SevenNet-0 (machine-learned potential) gives CaMgFeH6 (F-43m, No. 216) an average volume per atom of 9 Å³/atom.

DFT (LDA) gives VTiCN (R3m, No. 160) (uniaxial strain ∥ [0001]: -0.5%) a unit cell dimension a of 2.929 Å, a unit cell dimension c of 14.32 Å, a ρ of 5.844 g/cm^3, a ⟨dNN⟩ of 2.056 Å, a shortest bond length from C to its first coordination sphere of 2.035 Å and a distance from carbon to the furthest atom in its first coordination sphere of 2.084 Å.

TPSS gives HfMoN2F2 (P-4m2, No. 115) an average volume per atom of 11 Å³/atom.

MACE-MPA-0 (machine-learned potential) predicts that B20 CoSi (P213, No. 198) has an average volume per atom of 11 Å³/atom.